DFT results

DFT (LDA) predicts that monoclinic HfO2, space group P21/c, doped with cobalt (3.12% of cation sites) and containing 1.56% compensating oxygen vacancies (unstressed, disorder represented by a single Hf31CoO63 quasirandom cell) (remark: not checked against measurements) has an energy relative to the polar o-phase (Pca2_1) of -51.7 meV per formula unit.
rev-vdW-DF2 predicts that the bond scission of adsorbed RuO2 that gives RuO* and O* on ruthenium (10-11) (remark: this method puts whole depositions too far uphill) has an energy of reaction with all species adsorbed separately of -0.11 eV.
PBEsol + transition-state theory with r2SCAN vibrations gives the Si vacancy on Si/Zr-terminated CrB-type ZrSi(111) (ideal cut, lowest-energy termination) (remark: the same calculation in r2SCAN missed its lab check on pure metals' adatoms) a log10 D_defect (cm²/s) at 300 °C, ⊥ [1-10] of -29.8, a log10 of the surface diffusion coefficient for mass transport times layer thickness, δD_s in cm³/s, at 100 °C across [1-10] for the stoichiometric crystal of -81.9, a log10 of the surface diffusion coefficient for mass transport times layer thickness, δD_s in cm³/s, at 300 °C across [1-10] for the stoichiometric crystal of -56.2 and a log10 of the surface diffusion coefficient for mass transport times layer thickness, δD_s in cm³/s, at 400 °C across [1-10] for the stoichiometric crystal of -49.1.
r2SCAN+rVV10 predicts that a C atom (in C5H11O2; bonded to 4 C) of reacted tBuCOOH (turned into C5H11O2 (with H from the slab, on Si)) on H-terminated Si0.5Ge0.5(100)-(2×1) (one H per dimer atom) (adsorbate coverage of 0.82 per nm²) (remark: one random arrangement of the alloy; other products may be lower) has a shortest C–C bond of 1.53 Å, a longest C–C bond of 1.54 Å and a z coordinate relative to the highest non-hydrogen atom of the slab without adsorbate of 3.4 Å.
ωB97M-V/SMD//B3LYP-D4 with 12 explicit outer waters predicts that aqueous [Pd(NH3)(OH)(H2O)2]⁺ (square planar, singlet) has a sum of IAO charges on the outer-shell water molecules of 0.19 e.
HSE06-D3(BJ)//r2SCAN+rVV10 predicts that the etch step (*N)2(*NH)SiF + NH3(g) → (*N)2SiF(NH2)···*NH2 (NH3 adding across the Si-N back bond (to *NH)) on β-Si3N4(0001) with 6.0 × 10¹⁴ NH2/cm² and 6.0 × 10¹⁴ NH/cm² (lateral cell size: 1.50 nm²) (remark: r2SCAN+rVV10 missed its lab check on barriers; a higher saddle may lie on the way) has an activation barrier relative to the adsorbed reactants of 2.30 eV, a relative TS energy (separated reactants = 0) of 1.97 eV and a backward activation energy E_a,b of 0.61 eV.
r2SCAN+rVV10 predicts that the removal of one surface atom as InF3(g) on rearranged form of amorphous InGaZnO4 with OH, after replacing 6.9 OH per nm² by F (1.16 nm² cell) (remark: not checked against measurements; an upper bound; one patch of a glass that a learned potential made) has an energy required for removal at the least strongly held site found, any ligands being taken from the surface of 5.17 eV.
rev-vdW-DF2 predicts that SiH on (110)-oriented tetragonal MoSi2 with a mixed Mo/Si terminating layer (remark: this method missed its lab check) has a formation energy with SiH4(g) and H2(g) as reference states of -0.74 eV.
r2SCAN+rVV10//rev-vdW-DF2 predicts that SiHF2* → SiF2* + H* on Ru/Si-terminated RuSi(110) with the CsCl structure (remark: not checked against measurements) has an energy of reaction with all species adsorbed separately of 0.24 eV.
PBEsol on HSE06 geometries predicts that an N vacancy (charge +1; 5.5 Å into the amorphous Si3N4 from the interface at the Ga face (0001) of GaN; nearest its centre are Si at 1.3 Å, Si at 1.8 Å and N at 2.5 Å) in a stack of GaN/Si3N4 heterostructure formed on the polar surfaces of GaN (remark: atoms' shifts narrowly missed their lab check; one small model of the interface) has an initial-state Si 2p XPS shift produced by the defect at a single atomic site 3.4 Å from its center of 0.51 eV, an initial-state N 1s XPS shift produced by the defect at a single atomic site 3.5 Å from its center of 0.43 eV and an initial-state Si 2p XPS shift produced by the defect at a single atomic site 3.6 Å from its center of 0.18 eV.
ωB97M-V//PBE0-D3(BJ) predicts that the gas-phase reaction PdCp(allyl) + HF → Pd(allyl)F + CpH (remark: not checked against measurements) has an enthalpy change of the reaction at 298 K of 102.5 kJ/mol, a G(products) − G(reactants) at 298 K and 1 bar of 90 kJ/mol, a G(products) − G(reactants) at 500 K and 1 bar of 81 kJ/mol and a G(products) − G(reactants) at 700 K and 1 bar of 74 kJ/mol.
one-shot HSE06 on r2SCAN+rVV10 orbitals and geometries gives a free-standing (101) film of 8 cation layers cut from polar orthorhombic (Pca21) ZrO2 (polar axis c, with 3 HCl taken up on each face per 37 Å² cell) (remark: not checked against measurements) an E_rel of the parent crystal (reference: bulk monoclinic P21/c) of 62.4 meV per cation.
DFT-r2SCAN gives an ordinary Si-O bond in the near-interface region of a-SiO2 on a-InGaZnO4, model 2 (2.1 Å into the amorphous SiO2 from interface 1, total charge 0, reaction: Si-O + a free H atom → Si• + H-O) (remark: one path at one site in one model; an end point may not be fully relaxed; the path dips below its end; not checked against measurements) an energy of the final state relative to the neutral site alone and a free H atom of 0.36 eV.
r2SCAN-D4//ωB97X-D3(BJ) predicts that the entrance-channel complex of the gas-phase Ti(CH3)Cl3 + H → Ti(CH3)Cl2 + HCl abstraction (doublet spin state) (remark: not checked against measurements) has an enthalpy relative to the separated reactants at 298 K of -3.9 kJ/mol.
harmonic transition-state theory on RPBE//rev-vdW-DF2 gives the reaction CH3O* → CH3* + O* on Si-terminated C54-TiSi2(111) a log10(k_1/s⁻¹), forward step, T = 200 °C of -0.1, a log10(k_1/s⁻¹), forward step, T = 300 °C of 2.4 and a log10(k_1/s⁻¹), forward step, T = 400 °C of 4.1.
BEEF-vdW on rev-vdW-DF2 geometries predicts that an ordered monolayer of the thiol C12H23F3S (R-SH → RS* + ½ H2, R = 12,12,12-trifluorododecyl) on clean Co(0001) (remark: this kind of calculation missed its lab check) has a coverage Γ of lowest E per molecule (tested at 3.17, 3.81 and 4.76) of 3.17 molecules/nm².